formula  system  functional  remark  result
a-InGaZnO4 slab with a surface OH concentration of 6.9 per nm²  reaction O-H* + Zr(NMe2)4 → O-Zr(NMe2)3* + HNMe2 (first ligand exchange), simulation cell of area 1.16 nm²  r2SCAN+rVV10  not checked against measurements; crowded by its periodic images; one patch of a glass that a learned potential made  adsorption energy before reaction (negative if bound) -2.82 eV
H-covered GaN(0001)-2×2 with N adatoms  reaction Ga(CH3)3(g) + H* → Ga(CH3)2* + CH4(g) (exchange with a surface group; the molecule's C atom bonds to the surface group's H atom, and the rest of the molecule stays on the surface) at a surface N adatom, 1.05 nm² cell  HSE06-D3(BJ)//r2SCAN+rVV10  not checked against measurements  adsorption energy before reaction (negative if bound) -0.74 eV
Ni (111) surface, no adsorbates  etch step NF3(g) → 2 F (each on 3 Ni) + NF (on 3 Ni) (NF3 breaking its N-F bond), cell area 0.83 nm²  r2SCAN+rVV10  not checked against measurements  adsorption energy before reaction (negative if bound) -0.44 eV; reaction energy (from the separated reactants to the product) -6.03 eV
monoclinic HfO2(-111), bare  reaction SiMe3(NHSiMe3) → SiMe3* + NHSiMe3* (dissociative adsorption), simulation cell of area 1.31 nm²  HSE06-D3(BJ)//r2SCAN+rVV10  not checked against measurements  adsorption energy before reaction (negative if bound) -1.73 eV; reaction energy (from the separated reactants to the product) -2.53 eV
β-Ga2O3(010) with 5.8 terminal (μ1) OH and 5.8 bridging OH per nm²  reaction O-H* + Sn(NMe2)4 → O-Sn(NMe2)3* + HNMe2 (first ligand exchange), simulation cell of area 1.37 nm²  HSE06-D3(BJ)//r2SCAN+rVV10  not checked against measurements  adsorption energy before reaction (negative if bound) -1.45 eV; reaction energy (from the separated reactants to the separated products) -1.24 eV; reaction energy (from the separated reactants to the separated products, at the best site found) -2.12 eV; reaction energy (from the separated reactants to the adsorbed products, before desorption) -1.65 eV; desorption energy of the gaseous product 0.40 eV
amorphous Si3N4 with 4.3 NH2 and 4.3 NH per nm²  etch step (*N)2SiF2 + HF(g) → (*N)SiF3 + *NH (HF breaking the Si-N back bond, with a neighbouring group of the surface as the proton's relay; once the site has reacted with 1 HF), at the Si that starts bonded to F at 1.59, F at 1.60, N at 1.72 and N at 1.73 Å, whose 1.73 Å bond breaks, 1.16 nm² cell  rev-vdW-DF2//r2SCAN+rVV10  not checked against measurements; one patch of a glass that a learned potential made; one site of one small amorphous model; the surface is metastable, as it has a lower form  adsorption energy before reaction (negative if bound) -0.76 eV; reaction energy (from the separated reactants to the product, at the best site found) -1.33 eV
otherwise H-covered Si(001)-(2×1) with SB steps (rebonded)  reaction BCl3(g) → BCl2* + Cl* (dissociative adsorption) at the two atoms of the upper terrace's last dimer (bare Si and bare Si), surface supercell of 4.73 nm²  r2SCAN+rVV10  not checked against measurements; a bare dimer is flat rather than buckled in some state  adsorption energy before reaction (negative if bound) -0.32 eV; reaction energy (from the separated reactants to the product) -2.34 eV
(000-1) face of 4H-SiC with one fluorine atom bonded to every surface carbon atom  etch step (*Si)3CF + H(g) → (*Si)2CHF + *Si• (H• breaking the C-Si back bond, from the C side), in-plane cell area of 0.98 nm²  r2SCAN+rVV10  not checked against measurements; on the hexagonally stacked one of this polytype's two terraces  adsorption energy before reaction (negative if bound) -0.04 eV; reaction energy (from the separated reactants to the product) -0.07 eV; reaction energy (from the separated reactants to the product, at the best site found) -0.45 eV
Ge(001)-(2×1):H surface, apart from the reacting sites  reaction SiHCl3(g) → SiHCl2* + Cl* (dissociative adsorption; SiHCl2 goes to the Ge atom and Cl to the Sn atom) at the two atoms of one dimer (bare Ge and bare Sn), surface supercell of 2.56 nm²  HSE06-D3(BJ)//r2SCAN+rVV10 with a ωB97M-V cluster correction  not checked against measurements  adsorption energy before reaction (negative if bound) -0.60 eV; reaction energy (from the separated reactants to the product) -1.64 eV
hydroxylated α-Al2O3(0001), with 5.1 terminal OH and 5.1 bridging OH per nm²  reaction O-H* + InMe3 → O-InMe2* + CH4 (first ligand exchange), 1.37 nm² cell  rev-vdW-DF2//r2SCAN+rVV10  not checked against measurements  adsorption energy before reaction (negative if bound) -0.71 eV; reaction energy (from the separated reactants to the separated products) -2.32 eV; reaction energy (from the separated reactants to the adsorbed products, before desorption) -1.90 eV
clean GaSb(110) surface  reaction PH2C(CH3)3(g) → PHC(CH3)3* + H* (dissociative adsorption; PHC(CH3)3 goes to the Ga atom and H to the Sb atom) at two bonded surface atoms (bare Ga and bare Sb), surface supercell of 1.58 nm²  rev-vdW-DF2//r2SCAN+rVV10  not checked against measurements  adsorption energy before reaction (negative if bound) -0.97 eV; reaction energy (from the separated reactants to the product) -0.13 eV
otherwise H-covered InN(0001)  reaction SiH2(g) + NH2* → NH(SiH3)* (insertion in a surface bond) at a surface In atom, H on three top atoms in four, a neighbouring In bears H, 1.30 nm² cell  r2SCAN+rVV10  not checked against measurements; a structure isn't fully relaxed; the surface rearranged as it relaxed  adsorption energy before reaction (negative if bound) -3.83 eV; reaction energy (from the separated reactants to the product) -3.07 eV
α-cristobalite SiO2(101) with 4.9 single silanols per nm²  reaction O-Ge(OMe)3* + Sb(SiMe3)3 → O-Ge(OMe)2(Sb(SiMe3)2)* + SiMe3(OMe) (ligand swap with a co-reactant; following O-H* + Ge(OMe)4 → O-Ge(OMe)3* + MeOH; the grafted Ge is bonded to one O of the surface), 1.63 nm² cell  ωB97M-V//r2SCAN+rVV10  not checked against measurements  adsorption energy before reaction (negative if bound) -0.83 eV; reaction energy (from the separated reactants to the separated products) -1.45 eV; reaction energy (from the separated reactants to the separated products, at the best site found) -1.63 eV; reaction energy (from the separated reactants to the adsorbed products, before desorption) -1.87 eV; desorption energy of the gaseous product 0.42 eV
Ge(100)-(2×1), with one I on each dimer atom  etch step (*Ge)2(*GeI)GeI + HF(g) → (*Ge)2GeIF + *GeHI (HF breaking the Ge-Ge dimer bond), 1.28 nm² cell  rev-vdW-DF2//r2SCAN+rVV10  not checked against measurements  adsorption energy before reaction (negative if bound) -0.19 eV; reaction energy (from the separated reactants to the product) 0.83 eV; reaction energy (from the separated reactants to the product, at the best site found) 0.60 eV
amorphous form of HfOF2  ligand transfer F* + Si(CH3)4 → CH3* + SiF(CH3)3, which hands CH3 to a top Hf atom (originally bonded to 6 F), cell area 1.39 nm²  HSE06-D3(BJ)//r2SCAN+rVV10  not checked against measurements; one site of one small amorphous model  adsorption energy before reaction (negative if bound) -0.86 eV; reaction energy (from the separated reactants to the separated products) 0.70 eV; reaction energy (from the separated reactants to the adsorbed products, before desorption) -0.05 eV; desorption energy of the gaseous product 0.75 eV
β2(2×4) GaAs (001) slab with an otherwise bare surface  reaction AsH3(g) + Cl* → AsH2* + HCl(g) (exchange with a surface group; the molecule's H atom bonds to the surface group's Cl atom, and the rest of the molecule stays on the surface) at a surface Ga atom at the trench's edge, next to an H-covered As atom, in-plane cell area 2.55 nm²  rev-vdW-DF2//r2SCAN+rVV10  not checked against measurements  adsorption energy before reaction (negative if bound) -0.56 eV; reaction energy (from the separated reactants to the separated products) 0.43 eV; reaction energy (from the separated reactants to the adsorbed products, before desorption) 0.12 eV; desorption energy of the gaseous product 0.30 eV